First-principles data

In the lab, SrTa2O6 (orthorhombic, Pnma) shows a band gap of 4.4 eV.
Task: estimate the HSE06 result for SrTa2O6 [P-31m, #162].
Answer: theoretical Eg^dir 6.10 eV, theoretical band gap in the presence of spin-orbit coupling 6.05 eV, crystallographic density Dx 6.95 g/cc and energy above the lowest-energy combination of other phases 16 meV/atom